LDA on r2SCAN+rVV10 geometries predicts that a free-standing (-111) slab of monoclinic (P21/c) ZrO2 with 6 cation layers (unpassivated slab, 1 substitutional Al at Zr and 1 substitutional F at O per 44 Å² in-plane cell, dopants in the second cation plane from the surface) (remark: not checked against measurements) has a ΔE_sol per Al dopant, α-Al2O3 + HF → m-ZrO2 + H2O of 0.243 eV per Al and a change in the vacuum level difference across the slab relative to the undoped slab (surface closer to the dopants minus surface farther away) of 0.04 eV.
r2SCAN on r2SCAN+rVV10 geometries predicts that a free-standing rutile (P42/mnm) TiO2(110) slab with 6 cation layers (2×1 cell, bare, 1 Al on Ti sites and 1 F on O sites per 38 Å² cell, dopants in the outermost cation layer) (remark: not checked against measurements) has a solution energy (taking up corundum and HF and giving off rutile TiO2 and H2O) of -0.549 eV per Al and a change in the vacuum level difference across the slab relative to the undoped slab (surface closer to the dopants minus surface farther away) of -0.08 eV.